AgMo (space group P2$_{1}$/m, monoclinic), (010) surface plane, slab thickness = 8.2 Å by GGA-PBEsol => specific surface energy 2.02 J/m2